First-principles data

## monoclinic In4N2S2Se (No. 12)
HSE06 results
formation energy from the elements: -0.14 eV atom⁻¹

## FrScSe2 (R-3m)
PBEsol results
formation energy from the elements: -1.55 eV atom⁻¹

## orthorhombic Y4As3Sb (No. 65)
r2SCAN+SOC results
formation energy from the elements: -1.71 eV atom⁻¹

## orthorhombic SrGeSn2O6 (No. 44)
PBEsol results
formation energy from the elements: -1.82 eV atom⁻¹

## Rb2K2BeAsP (R3m)
LDA results
formation energy from the elements: -0.40 eV atom⁻¹

## rhombohedral ThLiNTe (No. 166)
PET-MAD-S 1.6 (machine-learned potential) results
formation energy from the elements: -1.67 eV atom⁻¹

## tetragonal Ga4ScN5 (No. 87)
LDA results
remark: doubtful: it includes the strain energy of another functional's geometry
formation energy from the elements: -0.73 eV atom⁻¹

## monoclinic KSbO2 (No. 15)
r2SCAN results
formation energy from the elements: -1.65 eV atom⁻¹

## Ac3O4Br (P4/mmm)
MACE-MPA-0 (machine-learned potential) results
formation energy from the elements: -3.35 eV atom⁻¹

## Ga6PAs3Sb2 (P3m1)
r2SCAN results
formation energy from the elements: -0.33 eV atom⁻¹

## tetragonal Fe4Cr (No. 139)
rVV10 results
remark: doubtful: it includes the strain energy of another functional's geometry
formation energy from the elements: 0.05 eV atom⁻¹

## Li5Pt (P4/mmm)
TPSS results
remark: doubtful: it includes the strain energy of another functional's geometry
formation energy from the elements: -0.21 eV atom⁻¹

## CaLaAsTe (R3m)
r2SCAN results
formation energy from the elements: -1.83 eV atom⁻¹

## monoclinic Hg6Se4TeS (No. 8)
N12 results
formation energy from the elements: -0.15 eV atom⁻¹

## rhombohedral RhNi3Ta2 (No. 166)
r2SCAN-L results
formation energy from the elements: -0.25 eV atom⁻¹

## orthorhombic CdHgSeTe (No. 24)
r2SCAN results
formation energy from the elements: -0.42 eV atom⁻¹

## cubic GaSrBa (No. 216)
PET-MAD-S 1.6 (machine-learned potential) results
formation energy from the elements: -0.26 eV atom⁻¹

## tetragonal Pb2CdSeTe2 (No. 119)
PET-OMAD-S (machine-learned potential) results
formation energy from the elements: -0.23 eV atom⁻¹

## trigonal Sc2CaTe3 (No. 164)
r2SCAN+rVV10 results
formation energy from the elements: -1.51 eV atom⁻¹

## tetragonal MoNbTi3Ge3 (No. 99)
r2SCAN results
formation energy from the elements: -0.27 eV atom⁻¹

## Zr2HfNbSe8 (C2/m)
optB88-vdW results
remark: doubtful: it includes the strain energy of another functional's geometry
formation energy from the elements: -1.23 eV atom⁻¹

## MoV3C4 (Pmm2)
PBEsol results
formation energy from the elements: 0.21 eV atom⁻¹

## rhombohedral BaP2B2O7 (No. 166)
r2SCAN+D3(BJ)-ATM results
remark: doubtful: it includes the strain energy of another functional's geometry
formation energy from the elements: -2.50 eV atom⁻¹

## rhombohedral AlGa3Zn2O8 (No. 166)
r2SCAN results
formation energy from the elements: -2.23 eV atom⁻¹

## monoclinic Sc6Se3Te2O (No. 12)
HSE06 results
formation energy from the elements: -1.67 eV atom⁻¹

## tetragonal HfAsBi (No. 129)
TPSS results
remark: doubtful: it includes the strain energy of another functional's geometry
formation energy from the elements: -0.24 eV atom⁻¹

## monoclinic Ni2Fe3 (No. 12)
HSE06 results
formation energy from the elements: -0.12 eV atom⁻¹

## cubic BPO4 (No. 216)
r2SCAN results
formation energy from the elements: -2.34 eV atom⁻¹

## hexagonal CuLi2As (No. 194)
r2SCAN+SOC results
formation energy from the elements: -0.59 eV atom⁻¹

## tetragonal TiPS (No. 129)
PBEsol results
formation energy from the elements: -1.13 eV atom⁻¹

## rhombohedral GaInCdSiO6 (No. 146)
MACE-MPA-0 (machine-learned potential) results
formation energy from the elements: -1.97 eV atom⁻¹

## BaCaSi (Pnma)
LDA results
formation energy from the elements: -0.47 eV atom⁻¹